First-principles data

DFT-r2SCAN gives Ni2Si in Pnma (Co2Si-type structure, axes b < a < c, in tension along [100], other stresses relaxed) a [010] lateral strain at a longitudinal tensile strain of 6.6% of -2.3 %, a [010] lateral strain at a longitudinal tensile strain of 6.9% of -2.4 %, a [010] lateral strain at a longitudinal tensile strain of 7.2% of -2.5 %, a [010] lateral strain at a longitudinal tensile strain of 7.5% of -2.6 % and a [010] lateral strain at a longitudinal tensile strain of 10% of -3.7 %.
DFT-PBEsol gives the band of the rock of NH2 bonded to Si (6 modes per cell) at the reacting site before the step N-H* + HfBr4 → N-HfBr3* + HBr on β-Si3N4(0001) with 6.0 NH2 and 6.0 NH per nm² (1.5 nm² cell) (remark: such values missed their lab check in r2SCAN+rVV10) an intensity-weighted band centre (harmonic) of 881 1/cm.